Simulation summary

Formula  Space group  System  Method  Defect formation energy (DFE) with E$_F$ at the center of the band gap, under defect-favoring growth conditions [eV]
sanbornite (BaSi$_2$O$_5$)  -  H$_{i}$  the study of a defect (r2SCAN, against HSE06's band edges)  1.07
ordered Sr$_{0.5}$Ca$_{1.5}$PI  R$\bar{3}$m  Rb$_{Sr}$  the study of a defect (r2SCAN, against HSE06's band edges, with one trapped carrier's self-interaction removed)  1.94
TlKSe$_2$  I4/mcm  As$_{Se}$  the study of a defect (r2SCAN, against HSE06's band edges)  2.06
(COS)(CO2)7  P21  N on O's site  the study of a defect (r2SCAN+rVV10, against HSE06's band edges)  3.06